1. Ru thermal ALD on the Ru(10-11) surface with Ru(acac)3 as the precursor and HCOOH as the co-reactant, doses: 10 Pa for 2 s then 100 Pa for 10 s, with 5 s purges, acac: acetylacetonate: a mean-field microkinetic model on rev-vdW-DF2 (worse than guessing on published processes) (remark: this model missed its lab check; the precursor already loosens a ligand as it lands; the model has no sink for the precursor's carbon, so any that stays limits growth; self-limited growth, with solid C favoured) net Ru loading per cycle at T = 300 °C 1.4 atoms/nm²